Computed values

With r2SCAN molecular dynamics, we obtain for the recoil ejection of HfF from the surface of rearranged form of amorphous HfO2 with F, then modified (O replaced by 2 F: 3.3 per nm²) (kick along the outward normal to the group HfF as a whole, which has 6 Hf-F bonds to the surface and whose Hf lies 1.82 Å below the highest atom, 1.19 nm² cell at 0 K, one trajectory after a recoil of 15.9 eV, the departing fragment being the kicked atoms with any ligands that hung on them, less any that have broken away) (remark: may be off, as the trajectory didn't conserve energy well; a learned potential made the glass) a magnetic moment within the departing fragment's atomic spheres at 14.51 fs of 0.00 Bohr magnetons, a magnetic moment within the departing fragment's atomic spheres at 26.91 fs of 0.00 Bohr magnetons, a magnetic moment within the departing fragment's atomic spheres at 43.34 fs of 0.00 Bohr magnetons, a magnetic moment within the departing fragment's atomic spheres at 65.4 fs of 0.00 Bohr magnetons, a magnetic moment within the departing fragment's atomic spheres at 89.78 fs of 0.00 Bohr magnetons and a magnetic moment within the departing fragment's atomic spheres at 115.8 fs of 0.00 Bohr magnetons.